{"formula": "methylated amorphous SiO2 (a model of SiOCH), with 2.8 Si-CH3 and 1.4 OH per nm²", "case": "inhibitor layer of bis(dimethylamino)dimethylsilane (bound by SiMe2(NMe2)2 + H* → SiC4H12N* + C2H7N), 1.45 nm² cell", "xc": "ωB97M-V//r2SCAN+rVV10", "remark": "r2SCAN+rVV10 missed its lab check on layers' densities and losses; another form might fill its gaps; one patch of a glass that a learned potential made; the slab may have a lower form", "saturation coverage, until sites run out or further molecules gain over 0.5 eV less than the first [molecules per nm²]": 0.7}
{"formula": "a-Si3N4 slab terminated by NH2 (4.3 nm⁻²) and NH (4.3 nm⁻²)", "case": "inhibitor layer of CF3C2H4SH (bound by CF3C2H4SH + NH2* → C3H4SF3* + NH3), supercell area of 1.16 nm²", "xc": "ωB97M-V//r2SCAN+rVV10", "remark": "r2SCAN+rVV10 missed its lab check on layers' densities and losses; one patch of a glass that a learned potential made; the slab has a lower form; this layer may not form", "saturation coverage, until sites run out or further molecules gain over 0.6 eV less than the first [molecules per nm²]": 3.4}
{"formula": "(2×2)-O/Ru(0001) with 1/4 ML of O at hcp sites", "case": "inhibitor layer of (dimethylamino)trimethylsilane (bound by SiMe3(NMe2) → SiC3H9* + C2H6N*), supercell area of 1.76 nm²", "xc": "rev-vdW-DF2//r2SCAN+rVV10", "remark": "r2SCAN+rVV10 missed its lab check on layers' densities and losses", "saturation coverage, until sites run out or further molecules gain over 0.7 eV less than the first [molecules per nm²]": 1.1}
{"formula": "pristine TiN(100)", "case": "inhibitor layer of HCOOH (bound by HCOOH → CHO2* + ½ H2), supercell area of 1.78 nm²", "xc": "RPBE//r2SCAN+rVV10", "remark": "r2SCAN+rVV10 missed its lab check on layers' densities and losses; its electronic state is in doubt", "saturation coverage, until sites run out or further molecules gain over 1.5 eV less than the first [molecules per nm²]": 5.6}
{"formula": "bare W(110)", "case": "inhibitor layer of 3-hexyne (bound by hexyne → C6H9* + ½ H2), 1.48 nm² cell", "xc": "rev-vdW-DF2//r2SCAN+rVV10", "remark": "r2SCAN+rVV10 missed its lab check on layers' densities and losses", "saturation coverage, until sites run out or further molecules gain over 2.0 eV less than the first [molecules per nm²]": 3.4}
{"formula": "Cu(111) (clean surface)", "case": "inhibitor layer of acetone (bound by acetone → C3H5O* + ½ H2), supercell area of 1.48 nm²", "xc": "RPBE//r2SCAN+rVV10", "remark": "r2SCAN+rVV10 missed its lab check on layers' densities and losses; the full layer is unfavourable at 200 °C and 100 Pa", "saturation coverage, until sites run out or further molecules gain over 0.5 eV less than the first [molecules per nm²]": 4.7}
{"formula": "OH-terminated amorphous Ta2O5 (4.7 OH nm⁻²)", "case": "inhibitor layer of butanethiol (bound by BuSH + OH* → C4H9S* + H2O), supercell area of 1.27 nm²", "xc": "r2SCAN+rVV10", "remark": "this method missed its lab check on layers' densities and losses; one patch of a glass that a learned potential made; the full layer is unfavourable at 200 °C and 100 Pa; the slab has a lower form", "saturation coverage, until sites run out or further molecules gain over 0.6 eV less than the first [molecules per nm²]": 3.1}
{"formula": "bare TiSi2(001) in the C54 phase", "case": "inhibitor layer of pyridine (bound by pyridine → C5H4N* + H*), supercell area of 1.57 nm²", "xc": "optB88-vdW//r2SCAN+rVV10", "remark": "r2SCAN+rVV10 missed its lab check on layers' densities and losses; the slab has a lower form", "saturation coverage, until sites run out or further molecules gain over 1.0 eV less than the first [molecules per nm²]": 3.8}
{"formula": "OH-terminated amorphous Al2O3 (7.2 OH nm⁻²)", "case": "inhibitor layer of pivalic acid (bound by tBuCOOH + OH* → C5H9O2* + H2O), supercell area of 1.11 nm²", "xc": "HSE06-D3(BJ)//r2SCAN+rVV10", "remark": "r2SCAN+rVV10 missed its lab check on layers' densities and losses; one patch of a glass that a learned potential made; the slab has a lower form", "saturation coverage, until sites run out or further molecules gain over 1.0 eV less than the first [molecules per nm²]": 3.6}
{"formula": "OH-terminated amorphous HfO2 (6.7 OH nm⁻²)", "case": "inhibitor layer of isopropanol (bound by iPrOH + OH* → C3H7O* + H2O), supercell area of 1.19 nm²", "xc": "HSE06-D3(BJ)//r2SCAN+rVV10", "remark": "r2SCAN+rVV10 missed its lab check on layers' densities and losses; one patch of a glass that a learned potential made; the full layer is unfavourable at 200 °C and 100 Pa", "saturation coverage, until sites run out or further molecules gain over 0.7 eV less than the first [molecules per nm²]": 5.0}
{"formula": "Mo(110) (clean surface)", "case": "inhibitor layer of 2,2,6,6-tetramethyl-3,5-heptanedione (enol) (bound by Hthd → C11H19O2* + ½ H2), supercell area of 1.54 nm²", "xc": "rev-vdW-DF2//r2SCAN+rVV10", "remark": "r2SCAN+rVV10 missed its lab check on layers' densities and losses", "saturation coverage, until sites run out or further molecules gain over 2.0 eV less than the first [molecules per nm²]": 1.3}
{"formula": "amorphous MoO3 with 4.1 OH/nm² (model of the native oxide on Mo)", "case": "inhibitor layer of pyridine (bound by pyridine → C5H4N* + H*), supercell area of 1.46 nm²", "xc": "r2SCAN+rVV10", "remark": "this method missed its lab check on layers' densities and losses; its electronic state is in doubt; not fully relaxed; one more molecule would fit; one patch of a glass that a learned potential made; sensitive to the site; some protons have moved; this layer may not form", "saturation coverage, until sites run out or further molecules gain over 1.0 eV less than the first [molecules per nm²]": 2.0}
{"formula": "H/Si(100)-(2×1) at one H per dimer atom", "case": "inhibitor layer of butylphosphonic acid (bound by BuPO3H2 + H* → PC4H10O3* + H2), supercell area of 1.18 nm²", "xc": "optB88-vdW//r2SCAN+rVV10", "remark": "r2SCAN+rVV10 missed its lab check on layers' densities and losses; this layer may not form", "saturation coverage, until sites run out or further molecules gain over 0.5 eV less than the first [molecules per nm²]": 5.1}
{"formula": "hydroxylated m-ZrO2(-111) with 4.5 bridging OH/nm²", "case": "inhibitor layer of butanethiol (bound by BuSH + OH* → C4H9S* + H2O), supercell area of 1.33 nm²", "xc": "HSE06-D3(BJ)//r2SCAN+rVV10", "remark": "r2SCAN+rVV10 missed its lab check on layers' densities and losses", "saturation coverage, until sites run out or further molecules gain over 0.6 eV less than the first [molecules per nm²]": 3.0}
{"formula": "Pt(111) (clean surface)", "case": "inhibitor layer of butanal (bound by butanal → C4H7O* + ½ H2), supercell area of 1.67 nm²", "xc": "r2SCAN+rVV10", "remark": "this method missed its lab check on layers' densities and losses", "saturation coverage, until sites run out or further molecules gain over 0.9 eV less than the first [molecules per nm²]": 5.4}
{"formula": "Co(0001) (clean surface)", "case": "inhibitor layer of butanal (bound by butanal → C4H7O* + ½ H2), supercell area of 1.47 nm²", "xc": "r2SCAN+rVV10", "remark": "this method missed its lab check on layers' densities and losses", "saturation coverage, until sites run out or further molecules gain over 0.6 eV less than the first [molecules per nm²]": 6.1}
{"formula": "amorphous TiO2 with 4.1 OH per nm²", "case": "inhibitor layer of ethanol (bound by EtOH + OH* → C2H5O* + H2O), 1.46 nm² cell", "xc": "ωB97M-V//r2SCAN+rVV10", "remark": "r2SCAN+rVV10 missed its lab check on layers' densities and losses; one patch of a glass that a learned potential made; sensitive to the site", "saturation coverage, until sites run out or further molecules gain over 0.6 eV less than the first [molecules per nm²]": 4.1}
{"formula": "Cu2O(100) with 5.6 bridging OH per 100 Å² (model for the native oxide on copper)", "case": "inhibitor layer of acetic acid (bound by AcOH + OH* → C2H3O2* + H2O), supercell area of 1.43 nm²", "xc": "r2SCAN+rVV10", "remark": "this method missed its lab check on layers' densities and losses", "saturation coverage, until sites run out or further molecules gain over 0.7 eV less than the first [molecules per nm²]": 5.6}